DFT results

1. Zr2ThF12 (space group No. 12): r²SCAN distance to the convex hull 1 meV atom⁻¹, cohesive energy 6.04 eV atom⁻¹, D_calc 5.18 g cm⁻³, heat of formation with spin-orbit effects included -4.184 eV atom⁻¹